GGA-PBE predicts that Y2La4O9 [C2/m] (+0.8% (001) biaxial strain) has a computed smallest direct gap of 4.031 eV.